Simulation summary

Si diffusion along the Σ5(210)[001] symmetric tilt GB in bcc Mo; r²SCAN (remark: this method missed its lab check; may depend on the cell's width); sum of migration energy along [12̄0] and any defect formation energy 3.86 eV; change in diffusion activation energy from bulk to boundary (direction of lowest activation energy) -1.39 eV; effective boundary activation energy with segregation, Qgb + E_seg, minus the bulk activation energy (lowest-Q direction) -2.79 eV
Cu diffusion along the Σ11 (113)[1-10] symmetric tilt grain boundary in fcc Ir; RPBE (remark: the same calculation in r2SCAN missed its lab check); sum of migration energy along [11̄0] and any defect formation energy 2.51 eV; sum of migration energy along [332̄] and any defect formation energy 3.54 eV; change in diffusion activation energy from bulk to boundary (direction of lowest activation energy) -1.30 eV; effective boundary activation energy with segregation, Qgb + E_seg, minus the bulk activation energy (lowest-Q direction) -1.50 eV
Mn diffusion along the Σ17 (410)[001] symmetric tilt grain boundary in fcc Cu; PBEsol (remark: the same calculation in r2SCAN missed its lab check; may depend on the cell's width); sum of migration energy along [001] and any defect formation energy 1.11 eV; change in diffusion activation energy from bulk to boundary (direction of lowest activation energy) -0.92 eV; effective boundary activation energy with segregation, Qgb + E_seg, minus the bulk activation energy (lowest-Q direction) -1.31 eV